Computed values

| compound | case | method | remark | result |
|---|---|---|---|---|
| a-Ga-Zn-O (cation ratio Ga:Zn = 1:2) | O atom (bonded to 2 Ga and 2 Zn; 3.01 Å from the defect) at an O vacancy holding two H (charge +2; as one H on metal and a hydroxyl; the missing O was bonded to 4 Zn; nearest metals Zn at 1.8 Å, Zn at 1.9 Å, Zn at 2.1 Å, Zn at 2.4 Å and Zn at 3.4 Å) | LAK on r²SCAN geometries | such values missed their lab check; a learned potential made the glass | quadrupole coupling C_Q of ¹⁷O -3.56 MHz |
| zinc-blende GeSi | C–H defect pair (C(Si)–H(i)), an ordered alloy, net spin 1 μB at charge 0 and 0 μB at charge -1, in a metastable form at charge -1 | HISS | the same atoms are lower as another defect; such values missed their lab check | emission width at 0 K (hole capture at charge -1) 0.16 eV |
| Si-Si bond cleavage in SiH2F-SiH3 (a cluster model of silicon) by NH2O⁻ in aqueous solution | 3 further explicit waters, etchant at 1 mol/L, associative path | r²SCAN-D4/SMD//B3LYP-D4 | this method missed its lab check | Gibbs energy of the fourth transition state relative to the separated reactants (H transfer, 25 °C) -15.1 kJ/mol; Gibbs energy of the product complex relative to the separated reactants (25 °C) -134.8 kJ/mol |
| reaction Cu(C2H5)* → Cu* + C2H5* on Al/Cu-terminated θ-CuAl2(101) | - | harmonic transition-state theory on optB88-vdW//rev-vdW-DF2 | the same calculation in rev-vdW-DF2 missed its lab check on barriers | log10 of the forward rate constant in s⁻¹ (200 °C) 12.7; log10 of the forward rate constant in s⁻¹ (300 °C) 12.6; log10 of the forward rate constant in s⁻¹ (400 °C) 12.6; log10 of the backward rate constant in s⁻¹ (300 °C, per site at unit coverages) 10.0 |
| cubic BN (F-43m) with Mg/(Mg+B) = 3.12% (2.7×10²¹ cm⁻³) | periodic array of neutral dopants, at the undoped r2SCAN lattice, no spin-orbit coupling | LAK on r²SCAN geometries | not checked against measurements; its carriers are neither clearly free nor bound | shift of the conduction band edge on doping (aligned at the host's cores) 0.016 eV; spectral weight kept by the conduction band edge 97 %; share of the conduction band edge on Mg 2.1 %; spin splitting of the conduction band edge (minority minus majority) 0.001 eV |
| Mo–O bond breaking mediated by two HF in the MoO3 model compound MoO2(OH)-OMoO2OH in water | 3 further explicit waters, etchant at 1 mol/L, its parts already together, a path on which the metal first binds the new group | ωB97M-V/C-PCM//B3LYP-D4 | this method missed its lab check; includes the metal's uptake of water; the metal may hold too few waters; forms with a further bridge, which can be much lower, were left out | Gibbs energy of the product complex relative to the separated reactants (25 °C) -47.0 kJ/mol |
| interstitially incorporated W in amorphous Si2N2O | charge +1, Fermi level at mid-gap, mean over cells' lowest sites | HSE06 on r²SCAN geometries | not checked against measurements; a learned potential made the glass; the guest binds to a flaw of the glass in some cells | solution energy (against a free W atom) -3.87 eV |
| one Cr adatom on a single-layer h-BN sheet | - | transition-state theory on r²SCAN+rVV10 | this method missed its lab check on barriers; the search for paths was incomplete; the prefactor is assumed, and may be tenfold off; only a scale, as the barrier is under 3 kT | rate per path of hopping in the easiest direction (25 °C) 2.6e+12 s⁻¹; rate per path of hopping in the easiest direction (100 °C) 3.9e+12 s⁻¹; rate per path of hopping in the easiest direction (250 °C) 6.7e+12 s⁻¹; rate per path of hopping in the easiest direction (400 °C) 9.6e+12 s⁻¹ |